| Formula | Space group | Case | Method | Computed E_gap [eV] |
|---|---|---|---|---|
| lanthanum cobalt germanide (La2Co2Ge) | R-3m, #166 | - | DFT (LDA) | 0.00 |
| C3H3BrN2O3 | P2_1/m, #11 | under 2 GPa | CAM-B3LYP | 7.04 |